DFT results

reaction Al(iPr-amd)Cl* → Al(iPr-amd)* + Cl* on Al-terminated Ni2Al3(10-11), iPr-amd: N,N'-diisopropylacetamidinate by harmonic transition-state theory on RPBE//rev-vdW-DF2 → log10 of the forward rate coefficient in s⁻¹ at 200 °C 7.3, log10 of the forward rate coefficient in s⁻¹ at 300 °C 8.5, log10 of the forward rate coefficient in s⁻¹ at 400 °C 9.3, log₁₀(k_−1/s⁻¹), reverse step, per site with θ = 1 for each reacting adsorbate, T = 300 °C 9.5
Mo(CH2CHCHCH2)3* → Mo(CH2CHCHCH2)2(CH2CHCHCH)* + H* on Mo(110) already carrying 11.4 × 10¹⁴ O adatoms/cm², slab area 1.75 × 10⁻¹⁴ cm² per cell by harmonic transition-state theory on rev-vdW-DF2 (remark: this method missed its lab check on clean surfaces' barriers; the layer has a lower arrangement that the search missed; a lower path may have been missed; may be too fast, as any rise to the separated fragments isn't counted) → log10 of the forward rate coefficient in s⁻¹ at 200 °C 7.6, log10 of the forward rate coefficient in s⁻¹ at 300 °C 8.6, log10 of the forward rate coefficient in s⁻¹ at 400 °C 9.3
the reaction CpH* → (Cp)* + H* on Ir(100) by harmonic transition-state theory on RPBE//rev-vdW-DF2 → log10 of the forward rate coefficient in s⁻¹ at 200 °C 10.4, log10 of the forward rate coefficient in s⁻¹ at 300 °C 11.0, log10 of the forward rate coefficient in s⁻¹ at 400 °C 11.4, log₁₀(k_−1/s⁻¹), reverse step, per site with θ = 1 for each reacting adsorbate, T = 300 °C 3.9, log10 of the reaction probability per gas-surface collision at 300 °C 0.0
reaction Al(N(CH3)2)(acac)* → Al(N(CH3)2)* + acac* on Al/Cu-terminated η2-CuAl(001) (axes b < c < a), acac: acetylacetonate by harmonic transition-state theory on RPBE//rev-vdW-DF2 → log10 of the forward rate coefficient in s⁻¹ at 200 °C -1.3, log10 of the forward rate coefficient in s⁻¹ at 300 °C 1.5, log10 of the forward rate coefficient in s⁻¹ at 400 °C 3.5, log₁₀(k_−1/s⁻¹), reverse step, per site with θ = 1 for each reacting adsorbate, T = 300 °C 1.2
dissociation of adsorbed Al(N(CH3)2)2(Cp) into adsorbed Al(N(CH3)2)2 and adsorbed Cp on Al/Ru-terminated RuAl(110) by harmonic transition-state theory on rev-vdW-DF2 (remark: this method missed its lab check on barriers; an adsorbate's ring lies on the surface, and has nearly left its metal) → log10 of the forward rate coefficient in s⁻¹ at 200 °C 6.3, log10 of the forward rate coefficient in s⁻¹ at 300 °C 7.7, log10 of the forward rate coefficient in s⁻¹ at 400 °C 8.7
ALD surface step H2O* + Cl* → HCl* + OH* on Ru(0001) with 5.9 nm⁻² of preadsorbed Cl, slab area 1.02 × 10⁻¹⁴ cm² per cell by harmonic transition-state theory on r2SCAN+rVV10//rev-vdW-DF2 (remark: the same calculation in rev-vdW-DF2 missed its lab check on clean surfaces' barriers) → log10 k_fwd (s⁻¹ per site, unit coverages) at 200 °C -1.6, log10 k_fwd (s⁻¹ per site, unit coverages) at 300 °C 1.0, log10 k_fwd (s⁻¹ per site, unit coverages) at 400 °C 2.8, log₁₀(k_−1/s⁻¹), reverse step, per site with θ = 1 for each reacting adsorbate, T = 300 °C 11.6
Si3H8* → SiH3SiH2* + SiH3* on O-precovered, Si-terminated Mo3Si(110) (17.0 O/nm²), slab area 1.35 × 10⁻¹⁴ cm² per cell by harmonic transition-state theory on optB88-vdW//rev-vdW-DF2 (remark: the same calculation in rev-vdW-DF2 missed its lab check on clean surfaces' barriers; the surface itself rearranges; the layer rearranges into a lower form than its reference; an adsorbed state may be short-lived; it may split as it lands; the layer has a lower arrangement that the search missed; the program warned about an electronic state; counts from the reactant's rearranged layer; the top may be too high, as its layer is in a higher form than the reactant's; the search may have missed a lower arrangement of the layer; may include a further rebuilding of the surface; no saddle, and the path may rise further) → log10 of the forward rate coefficient in s⁻¹ at 200 °C -17.6, log10 of the forward rate coefficient in s⁻¹ at 300 °C -12.1, log10 of the forward rate coefficient in s⁻¹ at 400 °C -8.1
SiBr4* dissociation to SiBr3* and Br* on Mo/Si-terminated t-MoSi2(110) by harmonic transition-state theory on r2SCAN+rVV10//rev-vdW-DF2 (remark: the same calculation in rev-vdW-DF2 missed its lab check on barriers; the barrier may be too low, as DFT didn't follow the whole path) → log10 of the forward rate coefficient in s⁻¹ at 200 °C 8.9, log10 of the forward rate coefficient in s⁻¹ at 300 °C 9.5, log10 of the forward rate coefficient in s⁻¹ at 400 °C 9.9, log₁₀(k_−1/s⁻¹), reverse step, per site with θ = 1 for each reacting adsorbate, T = 300 °C 3.8, log10 of the reaction probability per gas-surface collision at 300 °C 0.0
the reaction Ni(CH2CHCH2)(Cp)* + H* → Ni(Cp)* + CH3CHCH2* on Ni(111) by harmonic transition-state theory on r2SCAN+rVV10//rev-vdW-DF2 (remark: the same calculation in rev-vdW-DF2 missed its lab check on barriers; the program warned about an electronic state; the path may rise further; only an estimate, as no saddle converged) → log10 k_fwd (s⁻¹ per site, unit coverages) at 200 °C 2.5, log10 k_fwd (s⁻¹ per site, unit coverages) at 300 °C 4.2, log10 k_fwd (s⁻¹ per site, unit coverages) at 400 °C 5.5, log₁₀(k_−1/s⁻¹), reverse step, per site with θ = 1 for each reacting adsorbate, T = 300 °C -7.0
bond-breaking step that turns adsorbed SiI2N(CH3)2 into adsorbed SiIN(CH3)2 plus iodine adatom on Si/Ti-terminated Ti5Si3(0001) by harmonic transition-state theory on optB88-vdW//rev-vdW-DF2 (remark: the same calculation in rev-vdW-DF2 missed its lab check on barriers; the program warned about an electronic state) → log10 of the forward rate coefficient in s⁻¹ at 200 °C 5.5, log10 of the forward rate coefficient in s⁻¹ at 300 °C 6.7, log10 of the forward rate coefficient in s⁻¹ at 400 °C 7.6, log₁₀(k_−1/s⁻¹), reverse step, per site with θ = 1 for each reacting adsorbate, T = 300 °C -4.7
the reaction CH3CNCH2* → CH3C* + CH2N* on Al/Cu-terminated θ-CuAl2(101) by harmonic transition-state theory on r2SCAN+rVV10//rev-vdW-DF2 (remark: the same calculation in rev-vdW-DF2 missed its lab check on barriers) → log10 of the forward rate coefficient in s⁻¹ at 200 °C -1.8, log10 of the forward rate coefficient in s⁻¹ at 300 °C 0.8, log10 of the forward rate coefficient in s⁻¹ at 400 °C 2.7
reaction Rh(EtCp)(cod)* → Rh(cyclo[C(CHCH3)CHCHCHCH])(cod)* + H* on Rh(211) precovered with 1.1 (EtCp) per nm², 1.78 nm² cell, cod: 1,5-cyclooctadiene by harmonic transition-state theory on r2SCAN+rVV10//rev-vdW-DF2 (remark: the same calculation in rev-vdW-DF2 missed its lab check on clean surfaces' barriers; an adsorbate's ring lies on the surface, and has nearly left its metal; the slab's lower magnetic state isn't used; may be too fast, as any rise to the separated fragments isn't counted) → log10 of the forward rate coefficient in s⁻¹ at 200 °C 8.7, log10 of the forward rate coefficient in s⁻¹ at 300 °C 9.3, log10 of the forward rate coefficient in s⁻¹ at 400 °C 9.7
dissociation of adsorbed CH3N(CH3)CH2CH(O)N(CH3)CH3 into adsorbed CH3N(CH3)CH(O)CHN(CH3)CH3 and H on Co(0001) by harmonic transition-state theory on rev-vdW-DF2 (remark: this method missed its lab check on barriers) → log10 of the forward rate coefficient in s⁻¹ at 200 °C 2.1, log10 of the forward rate coefficient in s⁻¹ at 300 °C 3.8, log10 of the forward rate coefficient in s⁻¹ at 400 °C 5.0, log₁₀(k_−1/s⁻¹), reverse step, per site with θ = 1 for each reacting adsorbate, T = 300 °C 5.4
reaction H2* → 2 H* on Al/Sc-terminated Al3Sc(111) precovered with 16.4 Al per nm², slab area 1.16 × 10⁻¹⁴ cm² per cell by harmonic transition-state theory on optB88-vdW//rev-vdW-DF2 (remark: the same calculation in rev-vdW-DF2 missed its lab check on clean surfaces' barriers) → log10 of the forward rate coefficient in s⁻¹ at 200 °C 1.4, log10 of the forward rate coefficient in s⁻¹ at 300 °C 2.8, log10 of the forward rate coefficient in s⁻¹ at 400 °C 3.8, log10 of the reaction probability per gas-surface collision at 300 °C -8.4
splitting of surface-bound AlCl3 into surface-bound AlCl2 and Cl on the Al/Ir-terminated (110) face of IrAl already carrying 15.6 adsorbed iridium atoms per square nanometer, slab area 1.02 × 10⁻¹⁴ cm² per cell by harmonic transition-state theory on r2SCAN+rVV10//rev-vdW-DF2 (remark: the same calculation in rev-vdW-DF2 missed its lab check on clean surfaces' barriers; an adsorbed state may be short-lived; may be too fast, as any rise to the separated fragments isn't counted) → log10 of the forward rate coefficient in s⁻¹ at 200 °C 9.8, log10 of the forward rate coefficient in s⁻¹ at 300 °C 10.3, log10 of the forward rate coefficient in s⁻¹ at 400 °C 10.6
the reaction NbCl5* → NbCl4* + Cl* on Si-terminated NbSi2(10-12) precovered with 16.9 Nb per nm², 1.53 nm² cell by harmonic transition-state theory on RPBE//rev-vdW-DF2 (remark: the surface itself rearranges; the layer rearranges into a lower form than its reference; an adsorbed state may be short-lived; it may split as it lands; counts from the reactant's rearranged layer; the top may be too high, as its layer is in a higher form than the reactant's; the layer is metastable; only an estimate, as no saddle converged; may be too fast, as any rise to the separated fragments isn't counted) → log10 of the forward rate coefficient in s⁻¹ at 200 °C 10.4, log10 of the forward rate coefficient in s⁻¹ at 300 °C 10.8, log10 of the forward rate coefficient in s⁻¹ at 400 °C 11.0